Calculated properties

[r²SCAN+rVV10] bare cubic TaN(100), distorted, reaction HfCl3* → HfCl2* + Cl* (further dissociation; following HfCl4 → HfCl3* + Cl*; the grafted Hf is bonded to one N of the surface), 1.54 nm² slab cell (remark: the ideal slab's distortion is peculiar to this cell): Bader charge of the reacting Ta atom at the transition state = 1.86 e, Bader charge of the reacting Hf atom at the transition state = 1.56 e, Bader charge of the reacting Cl atom at the transition state = -0.70 e
[r²SCAN+rVV10] α-cristobalite SiO₂(101) with a single-silanol density of 4.9 nm⁻², reaction O-Ta(NMe2)4* + H2O2 → O-Ta(NMe2)3(OOH)* + HNMe2 (co-reactant's ligand exchange; following O-H* + Ta(NMe2)5 → O-Ta(NMe2)4* + HNMe2; the grafted Ta is bonded to one O of the surface), periodic cell with a 1.63 nm² cross section (remark: charges from the smooth valence density): Bader charge of the reacting Ta atom at the transition state = 2.68 e, Bader charge of the reacting N atom at the transition state = -1.27 e, Bader charge of the reacting O atom at the transition state = -0.74 e, Bader charge of the reacting H atom at the transition state = 0.65 e